Calculated properties

## amorphous HfO$_{2}$ film surface with an areal OH density of 6.7/nm², trichloro(cyclopentadienyl)hafnium adsorbed on a full inhibitor layer of aniline (bound by aniline + OH* → C6H6N* + H2O; 4.2 per nm²), less one molecule per cell,, 1.19 nm² cell
transition-state theory on rev-vdW-DF2//r2SCAN+rVV10 results
remark: not checked against measurements; one patch of a glass that a learned potential made; with estimated vibrations
Arrhenius activation energy of molecular desorption (250 °C): 0.52 eV
log10 of the rate constant of molecular desorption in s⁻¹ (150 °C): 11.5
log10 of the rate constant of molecular desorption in s⁻¹ (250 °C): 12.7